Simulation summary

Ca$_{2}$NiPtO$_{6}$ (001) (C2/m), terminated by half a layer of Ni over O by DFT (r2SCAN) => E$_{vac}$ − E$_{F}$ 4.95 eV
wurtzite GaN (P63mc), Mg on Ga's site next to interstitial F by DFT (r2SCAN) (remark: Mg_Ga–F_i can rearrange into a lower defect) => acceptor ionization energy (0/−) 0.52 eV, transition level ε(−/2−) measured from the VBM 0.86 eV
Cs2GaH3P4O14 (P21/c), (001) surface, ending in O over H, from the bulk band edges by DFT (r2SCAN) => electron affinity 0.14 eV
Fe$_{2}$Al$_{3}$ (001) (I4/mmm), terminated by Al over Fe by DFT (r2SCAN) => E$_{vac}$ − E$_{F}$ 3.28 eV
CaCu$_{2}$O$_{4}$ (I4$_{1}$/a), oxygen-site vacancy (VO), in equilibrium with the phases into which the crystal would decompose by r2SCAN with HSE06 band edges (remark: further charges may be stable) => defect formation energy at mid-gap 0.70 eV
kesterite copper zinc germanium sulfide (I$\bar{4}$), antisite zinc on the germanium sublattice (ZnGe), in the growth that favours it most by r2SCAN with HSE06 band edges => formation energy (charge 0, Fermi level at VBM) 2.40 eV, formation energy (charge -1, Fermi level at VBM) 2.50 eV, formation energy (charge -2, Fermi level at VBM) 3.01 eV
rutile-type iridium oxide, P as a dilute alloying solute by DFT (r2SCAN) (remark: it replaces Ir) => enthalpy of solution at saturation 2.40 eV, misfit volume ΔV -9.3 Å³ per solute atom
α-NaFeO2-type SrHfN$_{2}$, carbon dopant on a nitrogen site (CN) by r2SCAN with HSE06 band edges (remark: further charges may be stable) => transition level ε(3+/0) measured from the VBM 0.59 eV, transition level ε(3+/0) measured down from the CBM 0.60 eV, acceptor ionization energy (0/−) 0.70 eV, transition level ε(0/−) measured down from the CBM 0.49 eV
Mg$_{3}$Si$_{6}$P$_{8}$ (P4$_{3}$32), germanium dopant on a phosphorus site (GeP), site 8c at 0.35 0.35 0.35 by r2SCAN with HSE06 band edges => emission FWHM at room temperature for electron capture in charge state 0 0.36 eV
BiMgVO$_{5}$ (10$\bar{2}$) (P2$_{1}$/c), terminated by O over BiO, O, V, Mg and O, from the bulk band edges by DFT (r2SCAN) => electron affinity 3.85 eV
C$_{10}$H$_{10}$N$_{2}$S$_{6}$Zn (C2/c), zinc-site vacancy (VZn), in equilibrium with the phases into which the crystal would decompose by r2SCAN+rVV10 with HSE06 band edges (remark: further charges may be stable) => formation energy (charge +1, Fermi level at VBM) 0.98 eV, formation energy (charge 0, Fermi level at VBM) 0.86 eV, formation energy (charge -1, Fermi level at VBM) 3.68 eV, formation energy (charge -2, Fermi level at VBM) 6.72 eV
orthorhombic lanthanum yttrium oxide (001), terminated by 2 O over O by DFT (r2SCAN) => E$_{surf}$ 1.20 J/m^2